DFT results

Crystal & Space group & System & Functional & Remark & Result & lab value \\
\hline
InCu2Se3 & Cc & neutral vacancy on the indium sublattice, μ_In at the In-rich limit & r2SCAN+rVV10 & - & formation enthalpy 3.20 eV & - \\
Ru3V2Mg & P-3m1 & - & r2SCAN+rVV10 & - & area-weighted mean surface energy from the Wulff construction 2.95 J/m^2; flatness of the equilibrium crystal shape 1.03; crystal elongation from the Wulff construction 1; Wulff shape sphericity Ψ 0.97; energy of formation for a particle 5 nanometres in size -0.010 eV atom⁻¹ & - \\
BaAu2P4 & Fddd & - & HSE & - & calculated smallest direct band-gap energy Eg,dir 1.09 eV; calculated E_gap with SO coupling 0.74 eV & - \\
Be2Si2As3P & C2 & bismuth replacing silicon & the study of a defect (r2SCAN, against HSE06's band edges) & - & ΔEf of the defect at midgap under optimal growth conditions for its formation 1.73 eV & - \\
NiHfGe & Pnma & - & r²SCAN & - & net magnetic moment μ 0.00 μB/atom & - \\
neodymium disilicate & P2_1/c & - & r²SCAN & - & mass density 5.55 g cm⁻³; formation energy ΔEcp relative to the most competing phases -36 meV per atom & density = 5.04 g/cm³ (type G (pseudo-orthorhombic, P21/n), powder, X-ray density) \\
NiGdC2 & Amm2 & - & r²SCAN & - & atomic volume 12.4 A^3/atom & - \\
Hg4Se3S & P3221 & neutral Hg vacancy, Hg-rich & r2SCAN+rVV10 & - & formation enthalpy 2.16 eV & - \\
CdGdRbSe3 & Cmcm & - & r2SCAN+rVV10 & - & maximum atomic magnetic moment μ_max 6.98 μB; μ0M 0.00 T; energy gain of the FM state over the most stable alternative spin configuration -1 meV per magnetic atom & - \\
LiNbO3-type ULiO3 & - & - & r2SCAN+U & - & maximum atomic magnetic moment μ_max 0.93 μB; μ0M 0.00 T; energy gain of the FM state over the most stable alternative spin configuration -7 meV per magnetic atom & - \\
Ni3CoSi4 & P2_1/m & - & r²SCAN & - & shear modulus μ 90 GPa; Young's modulus of elasticity 233 GPa & - \\
Pd2LaB2C & I4/mmm & - & r²SCAN & - & formation energy from the elements -0.58 eV atom⁻¹ & - \\
Sn16In31HfS16 & P2 & - & r2SCAN+rVV10 & the magnetic order is undecided & maximum atomic magnetic moment μ_max 0.26 μB; μ0M 0.00 T; Fermi-level spin polarization magnitude 0.00 %; energy gain of the FM state over the most stable alternative spin configuration -2 meV per magnetic atom & - \\
Pb3La2Ca3 & P6_3/mcm & - & r²SCAN & - & bulk modulus B 38 GPa & - \\
AlCo2Fe2 & R-3m & - & r2SCAN+rVV10 & - & atomic volume 11.5 A^3/atom & - \\
Ga3IrSr & I4mm & - & r²SCAN & - & net magnetic moment μ 0.00 μB/atom & - \\
ZrAg4Te4 & P2/m & - & r2SCAN+rVV10 & - & atomic volume 26.5 A^3/atom & - \\
barium pentatitanate & P2_1/c & tantalum interstitial & the study of a defect (r2SCAN, against HSE06's band edges) & - & ΔEf of the defect at midgap under optimal growth conditions for its formation -6.01 eV & - \\
KInC4N4 & I4_1/a & - & r²SCAN & - & atomic volume 20.0 A^3/atom & - \\
GaCdAgTe3 & I-42d & - & HSE06+D3 & - & calculated electronic band gap 1.33 eV & - \\
CaB2C2 & I4/mcm & - & the study of doping limits (r2SCAN+rVV10, against HSE06's band edges) & - & n-type pinning energy below the CBM -1.88 eV; lowest Fermi level attainable by p-type doping, referenced to the VBM -0.25 eV; larger of the n-type and p-type doping limits -0.25 eV & - \\
In2Zn2Ti3 & Cmmm & - & r²SCAN & - & formation energy from the elements -0.19 eV atom⁻¹ & - \\
SrBaO2 & R-3m & - & r²SCAN & - & atomic volume 19.4 A^3/atom & - \\
ZnCa11Sr4O16 & I4/mmm & - & r2SCAN0 & - & mass density 4.04 g cm⁻³; formation energy ΔEcp relative to the most competing phases 82 meV per atom & - \\